Simulation summary

Calculations on PaFe2 [Fd-3m] with DFT (r2SCAN) yield a volume of 16 Å³ per atom.